InBNAs in P3m1 was studied in rev-vdW-DF2, where its cell volume per atom equals 14.9 Å^3/atom.